Formula, Symmetry, Theory, G_VRH [GPa], Hill-averaged Young's modulus [GPa], Poisson's ratio (Voigt–Reuss–Hill average), Longitudinal sound velocity vl (polycrystalline) [km/s], Transverse elastic wave velocity in the polycrystal [km/s], Debye temperature derived from elastic moduli [K]
Ag6AsPTe8, "Pm, monoclinic", PET-OMAD-S (machine-learned potential), 10.32, 28.59, 0.385, 2.992, 1.295, 140.3
SrCa4O5, "C2/m, monoclinic", MACE-MPA-0 (machine-learned potential), 71.37, 173.8, 0.218, 7.333, 4.406, 590.8